Simulation summary

Compound	System	Method	Remark	Length of the breaking C-H bond in the transition state [Å]	Magnitude of the TS imaginary frequency with the slab atoms held fixed [cm⁻¹]	net QTAIM charge on the adsorbate in the transition state [e]	Change in forward activation energy on including zero-point energy [eV]
the reaction Ru(dmbd)(CO)3* → Ru(CH3C(CH)C(CH2)CH3)(CO)3* + H* on Ru(0001) precovered with 7.5 H per nm²	1.59 nm² cell, dmbd: 2,3-dimethylbutadiene	rev-vdW-DF2	DFT didn't follow the whole path	1.60	856	-1.22	-0.24
reaction Mo(CH2CHCH2)Cp(CO)2* → Mo(CH2CHCH)Cp(CO)2* + H* on Mo(110) precovered with 1.7 CH2CHCH2 per nm²	periodic surface cell of 1.75 square nanometres	rev-vdW-DF2	-	1.61	1075	-3.02	-0.15
dissociation of adsorbed cyclo[CCH(O)CH2CH2CCHCH2CH2] into cyclo[CCH(O)CH2CH2CCHCH2CH]* and H* on Ir(111)	-	rev-vdW-DF2	-	1.49	712	-0.68	-0.10
dissociation of adsorbed cyclo[CCCH2CHCHCHCH2CH] into cyclo[CCCH2CHCHCCH2CH]* and H* on Rh(211)	-	rev-vdW-DF2	-	1.58	806	-0.61	-0.21